With r2SCAN with spin–orbit coupling, we obtain for tetragonal RhRb4O4 (No. 87) a m_orb(Rh) for M ∥ c of 0.002 Bohr magnetons, a m_orb(O) for M ∥ c of 0.010 Bohr magnetons, an orbital moment μL of Rh for spins parallel to [−0.40 1 0] of 0.096 Bohr magnetons and an orbital moment μL of O for spins parallel to [−0.40 1 0] of 0.000 Bohr magnetons.
Calculations on PtBi4 (C2/c) with r2SCAN+rVV10 yield an electric field gradient Vzz at Pt of -2.34 ×10²¹ V/m² and a Pt quadrupolar asymmetry parameter ηQ of 0.09.
With r2SCAN with HSE06 band edges, we obtain for zinc-site aluminum (Al_Zn) in rhombohedral BaZn3V2O10H2 (No. 166) (defect formation energy minimized over growth conditions) (remark: further charges may be stable; By its imaginary polar vibration the perfect crystal would distort at 0 K, and these numbers are for the undistorted form) a defect formation energy ΔHD,q (q = 0, EF = EV) of 1.02 eV.
With hybrid DFT (HSE06), we obtain for an oxygen-site vacancy (VO) in tetragonal WCaBa2O6 (No. 87) (on the 4e position, fractional coordinates 0, 0, 0.27) (remark: further charges may be stable) a donor ionization energy (0/+) of 0.39 eV.
Calculations on monoclinic CrCd2Rb3Cl9 (No. 12) with r2SCAN with spin–orbit coupling yield an orbital moment μL of Cr for spins parallel to [0.39 0 1] of -0.010 Bohr magnetons.
With r2SCAN with HSE06 band edges, we obtain for Gd on Li's site in ferroelectric LiTaO3 (R3c) (in the growth that favours it most) (remark: further charges may be stable) a defect formation energy ΔHD,q (q = +2, EF = EV) of -7.21 eV and a defect formation energy ΔHD,q (q = +1, EF = EV) of -2.33 eV.
With r2SCAN shifted to the HSE06 gap, we obtain for hexagonal RhAgS2 (No. 194) a linear absorption coefficient (direct transitions, 589 nm) of 5.8 per μm.
Calculations on cubic RuCoTiGe (No. 216) with r2SCAN with spin–orbit coupling yield a m_orb(Co) for M ∥ c of 0.040 Bohr magnetons and an orbital moment of Co for a-axis magnetisation of 0.038 Bohr magnetons.
Calculations on tetragonal Sr5Si2P (No. 140) with DFT (r2SCAN) yield a formation energy relative to the convex hull of 28 meV/atom and a cohesive energy (E_coh) of 3.41 eV/atom.
Calculations on free holes in rhombohedral ScLu3O6 (No. 148) with HSE06 with spin–orbit coupling yield a S at carrier concentration 1e+18 cm⁻³ and T = 600 K of 818 uV/K, a S at carrier concentration 1e+19 cm⁻³ and T = 600 K of 620 uV/K, a S at carrier concentration 1e+20 cm⁻³ and T = 600 K of 422 uV/K and a S at carrier concentration 1e+21 cm⁻³ and T = 600 K of 228 uV/K.
With r2SCAN+rVV10, we obtain for trigonal HfHgS2 (No. 156) an electric field gradient Vzz at Hg of 2.16 ×10²¹ V/m², a Hg quadrupolar asymmetry parameter ηQ of 0.00, a magnitude of CQ(Hg) of 20.2 MHz, a highest zero-field quadrupole resonance frequency of the Hg nuclei of 10.1 MHz and an electric field gradient Vzz at Hf of -2.70 ×10²¹ V/m².
Calculations on Co8Au (I4/mmm) with r2SCAN with spin–orbit coupling yield an anisotropy constant K of 1.13 MJ/m³, a magnetocrystalline anisotropy (MCA) of 0.092 meV per magnetic atom, a μ₀H_a of 1.7 T, a magnetic hardness parameter κ of 0.71 and a theoretical maximum energy product of 552 kJ/m³.
With DFT (r2SCAN), we obtain for trigonal IrRhInO6 (No. 163) an electric field gradient Vzz at Ir of 8.40 ×10²¹ V/m², an Ir quadrupolar asymmetry parameter ηQ of 0.00, a magnitude of CQ(Ir) of 166 MHz and a highest zero-field quadrupole resonance frequency of the Ir nuclei of 82.8 MHz.
Calculations on monoclinic AuCuCs4P2 (No. 12) with r2SCAN+rVV10 yield an electric field gradient Vzz at Au of -61.4 ×10²¹ V/m², an Au quadrupolar asymmetry parameter ηQ of 0.07, a magnitude of CQ(Au) of 812 MHz and a highest zero-field quadrupole resonance frequency of the Au nuclei of 407 MHz.
Calculations on a molybdenum-site vacancy (VMo) in double perovskite MoMgBa2O6 with r2SCAN with HSE06 band edges yield a no-phonon line energy for electron trapping by the defect in charge state +2 of 1.83 eV, a relaxation energy E_rel (electron capture, initial charge +2) of 0.97 eV, a mean phonon energy ħω for electron capture at q = +2 of 64 meV, a lower bound on the Huang–Rhys factor S for electron capture in charge state +2 of 15.2, a configuration-coordinate crossing-point barrier for electron capture by the +2 charge state of 0.19 eV and a peak emission energy Eem for electron capture at charge +2 (if radiative) of 0.86 eV.
With r2SCAN+rVV10, we obtain for the Sr (001)–Mo2C (101) interface a W_sep of 1.85 J m-2, an adhesion energy Wad (capped at twice the metal's surface energy) of 0.84 J m-2 and a contact angle (CA) of 0 degrees.
Calculations on tetragonal MnCuRbSe2 (No. 119) with r2SCAN with spin–orbit coupling yield an anisotropy constant K of 0.033 MJ/m³ and a magnetocrystalline anisotropy (MCA) of 0.025 meV per magnetic atom.
With hybrid DFT (HSE06), we obtain for a nickel interstitial defect (Ni_i) in melt-quenched amorphous In2O3 (averaged over sites) (remark: this method failed its lab check; a learned potential made the glass; the carrier often lies away from the defect) a (3+/4+) transition level above the valence band of 0.35 eV, a (3+/4+) transition level below the conduction band of 1.77 eV, a (2+/4+) transition level above the valence band of 0.59 eV and a (2+/4+) transition level below the conduction band of 1.53 eV.
With r2SCAN+rVV10 with HSE06 band edges, we obtain for a SiO2 (101) (I-42d)/BN (0001) (P6_3/mmc) stack a VBO (SiO2 relative to BN) of -3.41 eV and a CBO (SiO2 relative to BN) of -1.08 eV.
Calculations on CB electrons in rhombohedral Ta4Ag2O11 (No. 167) with HSE06 with spin–orbit coupling yield a maximum power factor per unit relaxation time (PF/τ) at 600 K of 27 ×10¹⁰ W/(m K² s).
With HSE06 with spin–orbit coupling, we obtain for free holes in melilite-type ZnBa2Ge2O7 (remark: The holes are so heavy that they may hop rather than move in bands, which the calculation assumes) a maximum power factor per unit relaxation time (PF/τ) at 600 K of 11 ×10¹⁰ W/(m K² s) and a maximum power factor per unit relaxation time (PF/τ) at 900 K of 12 ×10¹⁰ W/(m K² s).
Calculations on Ba4CaAg (P4/mmm) with DFT (r2SCAN) yield a nearest-neighbour bond length d(Ba–Ag) of 3.52 Å, a Ba–Ba nearest-neighbor distance of 3.91 Å and a Ca–Ca nearest-neighbor distance of 4.14 Å.
Calculations on hafnium-site titanium (TiHf) in orthorhombic HfO2 (No. 29) (defect formation energy minimized over growth conditions) with r2SCAN with HSE06 band edges yield a defect formation energy ΔHD,q (q = +2, EF = EV) of -1.01 eV, a defect formation energy ΔHD,q (q = 0, EF = EV) of 0.56 eV, a defect formation energy ΔHD,q (q = -1, EF = EV) of 4.58 eV and a defect formation energy ΔHD,q (q = -2, EF = EV) of 9.65 eV.
With r2SCAN+U, we obtain for orthorhombic Ni2GaO5B (No. 55) a TN of 27 K, a TMF of 45 K and a Weiss temperature of 0.022 K.
With DFT (r2SCAN), we obtain for orthorhombic SiNF (No. 31) a Kurtz–Perry effective second-harmonic generation coefficient dKP of 0.59 pm/V, a largest nonlinear optical coefficient d with fundamental and second harmonic polarised in the same direction of 0.93 pm/V and a Miller δ of 0.092 pm/V.
With r2SCAN+rVV10, we obtain for orthorhombic Au2BaGeSe4 (No. 23) an electric field gradient Vzz at Au of -39.3 ×10²¹ V/m² and an Au quadrupolar asymmetry parameter ηQ of 0.08.
Calculations on monoclinic FeYCsS3 (No. 11) with r2SCAN+rVV10 shifted to the HSE06 gap yield a birefringence (λ = 589 nm) of 0.925.
With hybrid DFT (HSE06), we obtain for the complex formed by a hydrogen interstitial defect and lanthanum-site calcium (H_i–Ca_La) in rhombohedral AlLaO3 (No. 167) a (0/+) donor level above the valence band of 0.18 eV, a donor ionization energy (0/+) of 5.29 eV, a (2-/0) transition level above the valence band of 4.57 eV and a (2-/0) transition level below the conduction band of 0.89 eV.
With DFT (r2SCAN), we obtain for the 197Au Mössbauer spectrum of rhombohedral Al3AuSc2 (No. 166) a quadrupolar splitting for Au of 0.76 mm/s, an electric field gradient Vzz at Au of 7.16 ×10²¹ V/m² and an Au quadrupolar asymmetry parameter ηQ of 0.00.
Calculations on tetragonal ZnCo2Nb2 (No. 127) with DFT (r2SCAN) yield a stabilization energy of the best altermagnetic state over the best competing magnetic state of 5.9 meV per magnetic atom.
Calculations on holes in NbNiTe5 (Cmcm) with r2SCAN with spin–orbit coupling (remark: The undoped crystal's own electrons and holes change the coefficient by 10 μV/K or more up to 10²¹ per cm³ at 300 K, up to 10²¹ at 600 K and up to 10²¹ at 900 K, and the second set's often at heavier doping and lower temperature too. Those values, of which some even have their sign reversed, hang on the overlap, and on giving electrons and holes the same relaxation time. r2SCAN can close a real gap. HSE06 gives these bands no gap) yield a S at carrier concentration 1e+18 cm⁻³ and T = 600 K of -1 uV/K, a S at carrier concentration 1e+19 cm⁻³ and T = 600 K of -1 uV/K, a S at carrier concentration 1e+20 cm⁻³ and T = 600 K of -2 uV/K and a S at carrier concentration 1e+21 cm⁻³ and T = 600 K of -2 uV/K.
With hybrid DFT (HSE06), we obtain for monoclinic Mn5LiBr12 (No. 12) a maximum absolute site-projected moment within Mn spheres of 4.66 Bohr magnetons.